DFT results

crystal, space group, system, theory, remark, result
Sc2IrBiO8, Cmmm, "neutral Ir-on-Sc antisite, 24-atom cell", r2SCAN+rVV10, not the ground state, total spin moment per cell 2 μB; largest local spin magnetic moment μ_spin 0.824 μB
KNaGdTaO5, "P4/nmm, No. 129", "sulfur dopant on an oxygen site (4-fold site), site fraction 1/20", r2SCAN, -, total spin moment per cell 28 μB; largest local spin magnetic moment μ_spin 6.934 μB
MgMn2O8, -, "tungsten dopant on a manganese site in a sheet, site fraction 1/6", HSE06, -, total spin moment per cell 1 μB
Mg2HgZn5S8, "P3m1, No. 156", "phosphorus dopant on a sulfur site (site 3 of 8), site fraction 1/24", r2SCAN+D3(BJ), doubtful, total spin moment per cell 0.214 μB; largest local spin magnetic moment μ_spin 0.060 μB
ScGaO3, "R3, No. 146", "neutral gallium self-interstitial, 40-atom supercell", r2SCAN+rVV10, -, total spin moment per cell 1 μB; largest local spin magnetic moment μ_spin 0.108 μB
Li2O, Fm-3m, "Be substituting for Li, 1 in 32", LDA, "doubtful: the moment doesn't fit the electron count, so bands are partly filled on this k-mesh", total spin moment per cell 0.703 μB; largest local spin magnetic moment μ_spin 0.007 μB
InGa5PAs5, "P2, No. 3", "cadmium dopant on a gallium site (site 2 of 3), site fraction 1/10", LMBJ, doubtful, total spin moment per cell 0.333 μB; largest local spin magnetic moment μ_spin 0.046 μB
PtMn, P4/mmm, "Ir substituting for Pt, 1 in 16", HSE12s, -, total spin moment per cell 0.000 μB
Sc2MnTeO8, Cmmm, "neutral O vacancy (next to 1 Mn and 2 Sc), 24-atom cell", PBEsol, -, total spin moment per cell 7.968 μB; largest local spin magnetic moment μ_spin 3.256 μB
Ni3V2O8 (nickel orthovanadate), "Cmce, No. 64", "fluorine dopant on an oxygen site (site 2 of 3), site fraction 1/16", AM05+U, -, total spin moment per cell 13 μB; largest local spin magnetic moment μ_spin 1.776 μB
double perovskite MgLa2GeO6, -, "bismuth dopant on a germanium site, site fraction 1/7", WC, -, total spin moment per cell 1 μB; largest local spin magnetic moment μ_spin 0.204 μB
CsCaN3O6, R3, "neutral Cs interstitial, 44-atom cell", TASK, -, total spin moment per cell 1 μB; largest local spin magnetic moment μ_spin 0.110 μB
Ba2WO5, "Pnma, No. 62", "copper dopant on a tungsten site, site fraction 1/4", MS-B86bl, -, total spin moment per cell 1 μB; largest local spin magnetic moment μ_spin 0.578 μB
Ba3NiO4, "R-3c, No. 167", "tungsten dopant on a nickel site, site fraction 1/4", PBEsol, doubtful, total spin moment per cell 4 μB
AgNCO, P21/m, "Be substituting for N, 1 in 12", r2SCAN+D3(BJ), -, total spin moment per cell 1 μB; largest local spin magnetic moment μ_spin 0.083 μB
B3P2As, "P3m1, No. 156", "neutral phosphorus monovacancy (site 1 of 2), 24-atom supercell", vdW-DF-cx, "doubtful: the cell, or its vacuum, may be too small for this result", total spin moment per cell 1 μB; largest local spin magnetic moment μ_spin 0.515 μB
rhombohedral germanium monotelluride, -, "iron dopant on a germanium site, 12.5% Fe doping", MS-B86bl, -, total spin moment per cell 3.906 μB; largest local spin magnetic moment μ_spin 3.186 μB
Ba2ScBiO6, "R-3, No. 148", "nitrogen dopant on an oxygen site, site fraction 1/18", PBEsol, -, total spin moment per cell 1 μB; largest local spin magnetic moment μ_spin 0.674 μB
α-CaB2H8, "Fddd, No. 70", "neutral calcium self-interstitial, 44-atom supercell", vdW-DF-cx, -, total spin moment per cell 0.000 μB; largest local spin magnetic moment μ_spin 0.000 μB
Sn3GeO8, "Pmmm, No. 47", "neutral tin monovacancy (site 1 of 3), 24-atom supercell", PBEsol, -, total spin moment per cell 4 μB; largest local spin magnetic moment μ_spin 0.478 μB
johachidolite (CaAlB3O7), -, "germanium dopant on an aluminum site, site fraction 1/4", r2SCAN, -, total spin moment per cell 1 μB; largest local spin magnetic moment μ_spin 0.276 μB
alpha-mercuric sulfide, -, "iridium dopant on a mercury site, site fraction 1/12", PBEsol, -, total spin moment per cell 1 μB; largest local spin magnetic moment μ_spin 0.489 μB
CuAlTe2 (copper aluminum telluride), "I-42d, No. 122", "hafnium dopant on a copper site, site fraction 1/10", PBEsol, "doubtful: the moment doesn't fit the electron count, so bands are partly filled on this k-mesh", total spin moment per cell 2.499 μB; largest local spin magnetic moment μ_spin 0.852 μB
Mg3Al2Se6, "R3, No. 146", "neutral aluminum self-interstitial, 33-atom supercell", WC, "doubtful: the moment doesn't fit the electron count, so bands are partly filled on this k-mesh", total spin moment per cell 0.553 μB; largest local spin magnetic moment μ_spin 0.067 μB